Calculated properties

[r2SCAN] Rb2MnGeCl6 (space group Fm-3m): volume = 27.2 Å³/atom
[r2SCAN] Pb2PtO6 (space group Pnnm), no spin: computed least direct gap = 1.13 eV